DFT results

Compound; Case; Theory; Remark; Smallest-magnitude principal value of the ²⁷Al hyperfine tensor [MHz]; Intermediate-magnitude principal value of the ²⁷Al hyperfine tensor [MHz]; Aluminum-27 A-tensor principal value with the largest magnitude [MHz]
α-alumina; magnesium atom occupying an aluminum lattice site neighboring a carbon atom occupying an oxygen lattice site, charge 0, spin 1/2, about C1 symmetry, nucleus: Al with 5 O at 1.85 to 1.98 Å and 1 C at 2.05 Å, 2.05 Å from the atom with the most spin; HSE06; the isotropic part lacks core polarization; 41.0; 41.8; 63.3
2H-aluminum nitride; tantalum atom occupying an aluminum lattice site, charge 0, spin 1, about C3v symmetry, nucleus: Al with 4 N at 1.86 to 1.90 Å, 3.19 Å from the atom with the most spin, mean of 6 alike; HSE06; the isotropic part lacks core polarization; 8.07; 9.02; 10.8